Calculated properties

In$_{3}$GaN$_{2}$As$_{2}$(010) surface (#8), t$_{film}$ = 3.8 Å / HISS / ionization potential (IP) 6.12 eV
zircon-type bismuth vanadium tetraoxide(100) surface, t$_{film}$ = 11.0 Å / r2SCAN+D3(BJ)-ATM / ionization potential (IP) 7.64 eV
In$_{2}$Si$_{2}$P$_{3}$Br$_{3}$, 2D form / revTPSS (remark: doubtful) / ionization potential (IP) 5.83 eV
Mg2C3 (Pnnm), (100) surface, 7.9 Å film / PBEsol / ionization potential (IP) 4.63 eV
Hf3S2Se2Te2 (C2), sheet, 2 layers / r2SCAN+D3(BJ) / ionization potential (IP) 5.58 eV
cuprite (red copper oxide), (311)-oriented surface, t$_{film}$ = 6.4 Å / vdW-DF2 / ionization potential (IP) 5.31 eV [measured: Cu2O (Pn-3m): ionisation energy = 5.15 eV (photoemission threshold)]
HfTiSnS6 (R3), sheet, 2 layers / rVV10 (remark: doubtful: the cells may differ in a second way, such as a distortion that only some of them made, so their differences needn't come from the stated change) / ionization potential (IP) 6.63 eV
barium strontium iron oxide BaSr$_{2}$FeO$_{5}$ (#71), (010)-oriented surface, t$_{film}$ = 5.8 Å / PBEsol / ionization potential (IP) 4.87 eV
Zn2NI (Pnma), (100) surface, 9.5 Å film / HISS / ionization potential (IP) 6.79 eV
Zn$_{3}$S$_{2}$Se(10$\bar{1}$0) surface (#157), t$_{film}$ = 5.8 Å / r2SCAN+SOC / ionization potential (IP) 6.37 eV
matlockite-type BaFCl(100) surface, t$_{film}$ = 10.9 Å / PBEsol / ionization potential (IP) 6.08 eV
mercury zinc selenide HgZnSe$_{2}$ (#33), (100)-oriented surface, t$_{film}$ = 10.7 Å / r2SCAN / ionization potential (IP) 5.74 eV
Hg$_{5}$S$_{2}$Se$_{2}$Te(100) surface (#119), t$_{film}$ = 6.5 Å / HSE06 / ionization potential (IP) 5.59 eV
BiSbTe$_{3}$ (#160), 2D form, 1L nanosheet / rev-vdW-DF2 / ionization potential (IP) 5.30 eV
cesium scandium sulfide CsScS$_{2}$ (#160), (11$\bar{2}$0)-oriented surface, t$_{film}$ = 13.4 Å / PBEsol / ionization potential (IP) 3.87 eV
LaSbO4 (C2/c), (001) surface, 10.2 Å film / r2SCAN+D4 / ionization potential (IP) 5.84 eV
wolframite-type scandium orthotantalate(110) surface, t$_{film}$ = 7.3 Å / HSE03 / ionization potential (IP) 7.58 eV
diindium trisulfide(110) surface (#44), t$_{film}$ = 11.2 Å / r2SCAN / ionization potential (IP) 6.76 eV
magnesium copper arsenide MgCuAs (#156), (11$\bar{2}$0)-oriented surface, t$_{film}$ = 8.2 Å / PBEsol / ionization potential (IP) 4.41 eV
Al$_{2}$PAs, thin film exposing the (110) face, approximately 8 Å thick, with N on the outermost As sites / SCAN+rVV10 / ionization potential (IP) 5.31 eV
magnesium cadmium sulfide MgCdS$_{2}$ (#33), (010)-oriented surface, t$_{film}$ = 4.1 Å / r2SCAN / ionization potential (IP) 6.64 eV
barium aluminum sulfide, thin film exposing the (100) face, thickness ≈ 8 Å, indices referred to the ordered cell / vdW-DF-cx / ionization potential (IP) 6.35 eV
beryllium zinc telluride BeZn$_{3}$Te$_{4}$ (#121), (100)-oriented surface, t$_{film}$ = 11.9 Å / HSE06 / ionization potential (IP) 5.98 eV
Mg$_{2}$CuAs$_{2}$O$_{8}$(001) surface (#2), t$_{film}$ = 18.6 Å / optB88-vdW / ionization potential (IP) 7.14 eV